Q: What does r2SCAN meta-GGA give for TaMo2N3 (P63/mmc)?
A: The density of electronic states g(E) within roughly 0.4 eV on either side of the Fermi level is 0.406 states/eV per atom and the energy relative to the ordered P-6m2 structure is -0.632 meV atom⁻¹.

Task: estimate the DFT-LDA result for ZrWMo2Se2Te6 (Pm, #6) (at 4 GPa).
Answer: density of electronic states g(E) within roughly 0.4 eV on either side of the Fermi level 0.428 states/eV per atom

Q: What does WC give for Pt2Si (diplatinum silicide) (Pnma, #62)?
A: The density of electronic states g(E) within roughly 0.4 eV on either side of the Fermi level is 0.150 states/eV per atom.

Q: What does DFT (PBEsol) give for MnFe2Ni9 (Cmmm, #65) ((100)-plane biaxial strain: +1.5%)?
A: The density of electronic states g(E) within roughly 0.4 eV on either side of the Fermi level is 0.842 states/eV per atom, the spin polarization P close to the Fermi level is -35.87 %, the largest single-site spin moment (m_max) is 3.273 Bohr magnetons, the strain energy is 6.195 meV atom⁻¹ and the average in-plane stress (σ_xx + σ_yy)/2 (tensile > 0) is 6.130 GPa.

Q: What does DFT-LDA give for Y2Sc5N7 (R-3m, #166) ((0001)-plane biaxial strain: +2%)?
A: The density of electronic states g(E) within roughly 0.4 eV on either side of the Fermi level is 0.046 states/eV per atom, the strain energy is 12.82 meV atom⁻¹ and the average in-plane stress (σ_xx + σ_yy)/2 (tensile > 0) is 8.664 GPa.

Q: What does PW91 give for Ga7NSb6 (R3m, #160)?
A: The density of electronic states g(E) within roughly 0.4 eV on either side of the Fermi level is 0.128 states/eV per atom.

Task: estimate the LAK result for Ti4Co7Ge3Si3 (R3m, #160).
Answer: density of electronic states g(E) within roughly 0.4 eV on either side of the Fermi level 0.740 states/eV per atom

Q: What does r2SCAN meta-GGA give for pyrite iridium oxide?
A: The density of electronic states g(E) within roughly 0.4 eV on either side of the Fermi level is 0.616 states/eV per atom, the shear modulus (VRH average) is 156.9 GPa, the VRH Young's modulus is 405.8 GPa, the elastic stiffness coefficient c11 is 504.8 GPa, the elastic stiffness coefficient c12 is 237.7 GPa and the elastic stiffness coefficient c44 is 174.7 GPa.

Q: What does SCAN give for Pd8Pb3Si (P-6m2, #187) (at 12 GPa)?
A: The density of electronic states g(E) within roughly 0.4 eV on either side of the Fermi level is 0.405 states/eV per atom.

Q: What does WC give for FeNi2O4 (Fd-3m, #227) ((001)-plane biaxial strain: +0.5%) (remark: doubtful)?
A: The density of electronic states g(E) within roughly 0.4 eV on either side of the Fermi level is 0.764 states/eV per atom, the strain energy is 0.168 meV atom⁻¹ and the average in-plane stress (σ_xx + σ_yy)/2 (tensile > 0) is 0.588 GPa.

Q: What does PW91 give for ordered Zr0.25Ti1.75N (Cm, #8) ((001)-plane biaxial strain: +1%)?
A: The density of electronic states g(E) within roughly 0.4 eV on either side of the Fermi level is 0.550 states/eV per atom, the strain energy is 2.547 meV atom⁻¹ and the average in-plane stress (σ_xx + σ_yy)/2 (tensile > 0) is 3.154 GPa.

Task: estimate the DFT (PBE) result for ordered Ta0.5Nb0.5C (Cm, #8).
Answer: density of electronic states g(E) within roughly 0.4 eV on either side of the Fermi level 0.337 states/eV per atom

Q: What does TPSS give for NbWTi2O8 (P2/m, #10) ((010)-plane biaxial strain: +2%)?
A: The density of electronic states g(E) within roughly 0.4 eV on either side of the Fermi level is 0.458 states/eV per atom.

Task: estimate the r2SCAN meta-GGA result for TaAl5 (R-3c, #167) ([0001] axis strained uniaxially by +1.5%).
Answer: density of electronic states g(E) within roughly 0.4 eV on either side of the Fermi level 0.268 states/eV per atom

Q: What does DFT-LDA give for Fe2CoNi (Amm2, #38)?
A: The density of electronic states g(E) within roughly 0.4 eV on either side of the Fermi level is 1.164 states/eV per atom, the spin polarization P close to the Fermi level is -36.66 % and the largest single-site spin moment (m_max) is 2.549 Bohr magnetons.

Task: estimate the r2SCAN meta-GGA result for Ti3VO8 (P-4m2, #115) ([001] axis strained uniaxially by +3%) (remark: doubtful: the average over energy may be far from the value at the Fermi level itself, and can even change the other way).
Answer: density of electronic states g(E) within roughly 0.4 eV on either side of the Fermi level 0.223 states/eV per atom and spin polarization P close to the Fermi level 99.37 %

Task: estimate the DFT (PBEsol) result for Ag2Cd (P63/mmc).
Answer: density of electronic states g(E) within roughly 0.4 eV on either side of the Fermi level 0.321 states/eV per atom

Q: What does DFT (PBE) give for Pt10PbSnSi2 (Pmmm, #47) (shear strain of +3.6% between the [100] and [010] directions)?
A: The density of electronic states g(E) within roughly 0.4 eV on either side of the Fermi level is 0.222 states/eV per atom.

Task: estimate the LDA (VWN) result for GdRu4Ga8 (I4/mmm, #139).
Answer: density of electronic states g(E) within roughly 0.4 eV on either side of the Fermi level 0.732 states/eV per atom, spin polarization P close to the Fermi level -3.63 % and largest single-site spin moment (m_max) 6.914 Bohr magnetons

Task: estimate the r2SCAN+rVV10 result for WReSe3Te (Imm2) (remark: doubtful).
Answer: density of electronic states g(E) within roughly 0.4 eV on either side of the Fermi level 0.305 states/eV per atom and spin polarization P close to the Fermi level 59.04 %

Task: estimate the PW91 result for Ru6Ir (P-3m1, #164).
Answer: density of electronic states g(E) within roughly 0.4 eV on either side of the Fermi level 0.893 states/eV per atom

Q: What does DFT (PBE) give for MgNb2Se6 (P42/mnm)?
A: The density of electronic states g(E) within roughly 0.4 eV on either side of the Fermi level is 0.370 states/eV per atom.

Q: What does WC give for Zr2CN (R-3m)?
A: The density of electronic states g(E) within roughly 0.4 eV on either side of the Fermi level is 0.258 states/eV per atom.

Q: What does r2SCAN+D3(BJ) give for Hf3ReS8 (Pmm2, #25)?
A: The density of electronic states g(E) within roughly 0.4 eV on either side of the Fermi level is 0.179 states/eV per atom.